First-principles data

We ran PBEsol + SOC + Landauer transport on Sn at the (310)[001] Σ5 STGB of bcc W (substituting for W, 6.3 solute atoms per nm²) (remark: the same calculation in r2SCAN missed its lab check on pure metals' clean boundaries; the solute changed the boundary's structure; may not be converged) and found that its specific resistance added to the clean boundary's is 1.76 fΩ m², its specific resistance is 3.00 fΩ m², its mean electron reflection probability is 70.7 % and its Landauer conductance per area is 0.2360 ×10¹⁵ S/m².

When a Cl atom (bonded to Al of the surface) of reacted Si2Cl6 (split into Cl4Si2 (on Al and N) and 2 × Cl (on Al)) on pristine AlN (10-10) facet (coverage 1.08 per nm²) is calculated with r2SCAN ΔSCF on r2SCAN+rVV10 geometries (remark: its lab check passed, but had no case like this; other products may be lower), the core-level Cl 2p3/2 binding energy (from the vacuum level of the adsorbate-free surface, calibrated to one measured line) is 202.86 eV.

When a Si vacancy near the Si4O5N2/Si(001) interface (3.3 Å into the Si from interface 2, at a site bonded to 4 Si) is calculated with TASK (remark: one site in one model; includes a wider rearrangement of the stack; the carrier is trapped on other atoms nearby; its rebonding leaves an atom further out short of a bond; not converged with the cell's size; a broken-symmetry spin state; the same calculation in HSE06 missed its lab check), the effective correlation energy U (charge +1) is 0.54 eV, the effective correlation energy U (charge 0) is 0.92 eV and the effective correlation energy U (charge -1) is -0.10 eV.

We ran r2SCAN+rVV10 on the Ga monomer on monolayer MoTe2 and found that its distance to the nearest Te atom (at the easiest hop's saddle) is 3.05 Å, its height above the clean surface's outermost atom (at the easiest hop's saddle) is 2.31 Å, its Bader charge (at the easiest hop's saddle) is 0.39 e and its magnitude of its Hirshfeld spin moment (at the easiest hop's saddle) is 0.23 μB.

We ran r2SCAN+rVV10 on the reaction As-As + H2 → As-H + H-As of one molecule with one As-As bond in non-crystalline As2Se3 (at one 2.54 Å bond picked for a low product, with the attacked As bonded to 2 Se and 1 As, and the leaving As to 2 Se and 1 As at angles of 84° and 114° to the bond, before the molecule comes) (remark: a learned potential made the glass) and found that its Bader charge of the attacked As is 0.32 e and its Bader charge of the leaving As is 0.35 e.

When a Zn atom (bonded to 4 O; 2.84 Å from the defect) at an O vacancy holding two H (charge +2; as one H on metal and a hydroxyl; the missing O was bonded to 2 In and 2 Zn; nearest metals Zn at 1.9 Å, In at 2.4 Å, Zn at 2.7 Å, In at 2.7 Å and Zn at 3.1 Å) in amorphous In-Zn-O with In:Zn = 1:2 is calculated with DFT-r2SCAN (remark: not checked against measurements; a learned potential made the glass; without the cell's charged background, about 0.2 eV higher per unit of positive charge; with the core hole its sign may differ), the initial-state Zn 1s binding-energy shift (relative to its element's mean in the defect-free film) is 0.27 eV and the initial-state Zn 1s binding-energy shift (relative to the same atom without the defect) is 0.18 eV.

When the point defect Ru_i in ordered AlSb0.75As0.25 in P-43m (an ordered alloy) is calculated with DD-RSH-CAM (remark: a lower state may be missing; this method missed its lab check on levels), the emission width at 300 K (electron capture at charge +1) is 0.21 eV.

When Ti interstitial in hydrogenated amorphous silicon carbonitride (a-SiCN:H, 21 at.% H) (charge 0, mean over cells' lowest sites) is calculated with r2SCAN+rVV10 on r2SCAN geometries (remark: not checked against measurements; the glass is a bond-switching model; the guest binds to a flaw of the glass in some cells), the solution energy (against bulk Ti) is -2.61 eV and the solution energy (against a free Ti atom) is -7.49 eV.